compound  case  method  remark  result
tetragonal GeO₂  point defect Ir_Ge, charge +1, spin 1, about D2h symmetry, nucleus: Ge with 6 O at 1.87 to 1.95 Å, 3.47 Å from the atom with the most spin, mean of 4 alike  DFT-HSE06  the isotropic part lacks core polarization  a_iso(⁷³Ge) 0.93 MHz; ⁷³Ge axial hyperfine parameter b (defined by A∥ = a + 2b) -0.03 MHz
a 6-atom Nb cluster on monolayer WS2  unreacted with the surface  rev-vdW-DF2  the same calculation in r2SCAN+rVV10 missed its lab check  E(heaped or upright) − E(flat-lying) -2.57 eV